DFT results

Cs₂AgAsCl₆ (No. 99)
functional: HSE
computed minimum direct band gap: 1.19 eV